Simulation summary

1. low-density a-InGaZnO₄ (ρ = 5.53 g/cm³), metal atom (of those within 4 Å) whose 1s level changes most at interstitial H (charge +1): r²SCAN ΔSCF (remark: not checked against measurements; a learned potential made the glass; some sites aren't minima in HSE06; some sites include a lasting rearrangement of the glass) 1σ of the Zn 2p CLS (N = 11 sites with Zn as that atom) 0.25 eV